At the ωB97M-V//ωB97X-D3(BJ) level, the gas-phase dissociation WFCl3⁻ → WCl3 + F⁻ (remark: not checked against measurements) shows a ΔE of dissociation at 0 K of 4.05 eV.
According to ωB97M-V//ωB97X-D3(BJ), the gas-phase dissociation SnH3Ph⁺ → SnH3⁺ + Ph (remark: not checked against measurements) has a ΔE of dissociation at 0 K of 2.03 eV.
According to ωB97M-V//ωB97X-D3(BJ), Rh(PF₃)⁺ formation from gaseous RhCl(PF₃)⁺ by neutral loss of Cl (remark: not checked against measurements) has a ΔE of dissociation at 0 K of 2.17 eV.
According to ωB97M-V//ωB97X-D3(BJ), the gas-phase dissociation OsO2F⁻ → OsOF + O⁻ (remark: not checked against measurements; unsure, as CCSD(T) disagrees) has a ΔE of dissociation at 0 K of 6.95 eV.
At the ωB97M-V//ωB97X-D3(BJ) level, the gas-phase dissociation SnMe3(CH2Ph)⁻ → SnMe3 + CH2Ph⁻ (remark: not checked against measurements; the ion is at best metastable) shows a ΔE of dissociation at 0 K of 1.23 eV.
According to ωB97M-V//ωB97X-D3(BJ), Br loss from TiClBr<sub>2</sub>⁺ to give TiClBr⁺ in the gas phase (remark: not checked against measurements; unsure, as CCSD(T) disagrees) has a ΔE of dissociation at 0 K of 2.69 eV.
At the ωB97M-V//ωB97X-D3(BJ) level, the gas-phase dissociation W(CO)2(N2)⁻ → W(CO)2⁻ + N2 (remark: not checked against measurements; spin-contaminated) shows a ΔE of dissociation at 0 K of 1.19 eV.
According to ωB97M-V//ωB97X-D3(BJ), the gas-phase dissociation GaOF⁺ → GaF⁺ + O (remark: not checked against measurements) has a ΔE of dissociation at 0 K of 2.77 eV.
According to ωB97M-V//ωB97X-D3(BJ), the gas-phase dissociation Zr(OMe)2⁺ → Zr(OMe) + OCH3⁺ (rearranged) (remark: not checked against measurements) has a ΔE of dissociation at 0 K of 6.25 eV.
According to ωB97M-V//ωB97X-D3(BJ), the gas-phase dissociation HfH(vinyl)3⁺ (rearranged) → Hf(vinyl)3 + H⁺ (remark: not checked against measurements) has a ΔE of dissociation at 0 K of 10.28 eV.
According to ωB97M-V//ωB97X-D3(BJ), the reaction CrO<sub>2</sub>(OH)⁺(g) → CrO<sub>2</sub>⁺(g) + OH(g) (remark: not checked against measurements; the double hybrid and the other functionals disagree; unsure, as CCSD(T) disagrees) has a ΔE of dissociation at 0 K of 3.27 eV.
According to ωB97M-V//ωB97X-D3(BJ), Si(SiH<sub>3</sub>)Cl⁺ → SiH<sub>3</sub>⁺ + SiCl (gas phase) (remark: not checked against measurements) has a ΔE of dissociation at 0 K of 2.31 eV.
At the ωB97M-V//ωB97X-D3(BJ) level, the reaction MoF(NH<sub>2</sub>)⁺(g) → MoF⁺(g) + NH<sub>2</sub>(g) (remark: not checked against measurements) shows a ΔE of dissociation at 0 K of 3.65 eV.
According to ωB97M-V//ωB97X-D3(BJ), the gas-phase dissociation SnF4(OH2)⁺ (in loosely held pieces) → SnF4⁺ + H2O (remark: not checked against measurements; DFT may falsely share the charge between the ion's pieces) has a ΔE of dissociation at 0 K of 2.75 eV.
At the ωB97M-V//ωB97X-D3(BJ) level, gas-phase decomposition of the SbCl<sub>2</sub>(SH)⁻ anion to SH⁻ and neutral SbCl<sub>2</sub> (remark: not checked against measurements) shows a ΔE of dissociation at 0 K of 2.19 eV.
According to ωB97M-V//ωB97X-D3(BJ), the gas-phase dissociation SiMe2(NEt2)⁻ → SiMe2 + NEt2⁻ (remark: not checked against measurements) has a ΔE of dissociation at 0 K of 3.02 eV.